Eu7Er8VTe16 (R-3m)
functional: r²SCAN+rVV10
remark: 4f levels left out
theoretical energy band gap: 0.0 eV

AuPO4 (C2/c)
functional: HSE06
theoretical energy band gap: 3.7 eV

AsO2 (Pnma)
functional: r2SCAN
clamped-ion permittivity ε∞ computed with the r2SCAN functional: 3.48

VMnCoGa (F-43m), elements: metals
functional: r2SCAN
lowest antisite pair formation energy: -0.91 eV

Lu17Al6OsO36 (P1)
functional: r2SCAN
remark: the magnetic order is undecided
maximum on-site magnetic moment: 0.56 μ_B
magnetisation μ0M: 0.02 T
energetic preference for ferromagnetism over the lowest-lying alternative ordering: 0.0 meV per magnetic atom

AgCdGaTe3 (Cm)
functional: r²SCAN+rVV10
formation energy: -0.4 eV/atom

SmPdGa (Pnma)
functional: r2SCAN
shear modulus: 23 GPa
Young's modulus: 63 GPa

CuGePSe (R3m)
functional: RPBE
RPBE-calculated ΔE_ads(H) − ΔE_ads(OH): -0.46 eV

IrSi3P3 (P1)
functional: r²SCAN+rVV10
shear modulus: 104 GPa
Young's modulus: 253 GPa

YCuO3 (Pnma)
functional: r2SCAN
compression modulus: 140 GPa

Ti3Co2In3 (P-62m)
functional: r2SCAN
maximum on-site magnetic moment: 1.28 μ_B
magnetisation μ0M: 0.00 T
modulus of the electron spin polarization P(EF): 0.00 %

LaSb3Se6 (P21/m), neutral Sb vacancy
functional: r²SCAN+rVV10
total magnetic moment change ΔM upon vacancy formation: 0.00 μ_B

Sc36Co13In5 (C2/m)
functional: r2SCAN
compression modulus: 74 GPa

Ti4PN2 (Cmcm)
functional: r2SCAN
magnetic moment per atom: 0.0 μB per atom

Y2Pt7Ga12 (21-31) surface (P-6)
functional: RPBE
carbon adsorption energy calculated with the RPBE functional: 2.879 eV
E_ads of CH3 (RPBE): 0.54 eV
RPBE-calculated ΔE_ads(C) − ΔE_ads(CH3): 2.34 eV

PbCu7Sb8F48 (Fm-3m)
functional: r2SCAN
theoretical energy band gap: 0.0 eV